## tetragonal AgBiSTe(100) slab [No. 129], 11.7 Å thick film
PBEsol results
surface formation energy: 0.28 J m⁻²

## monoclinic MgSbSe₂Br(010) slab [No. 12], 7.9 Å thick film
HSE06 results
surface formation energy: 0.32 J m⁻²